[HSE06 on r2SCAN geometries] InGaZnO4 in the amorphous state, Zn atom (bonded to 4 O; 3.31 Å from the defect) at interstitial H (charge +1; as a hydroxyl; nearest metals Ga at 2.3 Å, Ga at 2.4 Å, Zn at 2.6 Å, Zn at 2.6 Å and Ga at 2.9 Å) (remark: such values missed their lab check; a learned potential made the glass): C_Q(⁶⁷Zn) = -14.0 MHz